[GGA-PBE] SiGe5N8 in Pm, neutral Ge vacancy (site 2 of 5), 28-atom cell, from the pure elements: defect formation energy = 8.69 eV
[r²SCAN] SiC₃ in P4̄m2: calculated band gap = 1.66 eV
[r2SCAN+D3(BJ)] CdInAlS₄ in R3m, atomically thin sheet, 2-layer stack (remark: doubtful): ionization energy = 5.19 eV
[GGA-PBE] TaNbS₂Se₂ in C2/m: density of states within about 0.2 eV of the Fermi level = 0.516 states/eV per atom